Calculated properties

optB86b-vdW predicts that a 2D sheet of ZrSSe (+0.5% biaxial strain in its plane) (remark: doubtful) has an electron affinity (EA) of 5.31 eV.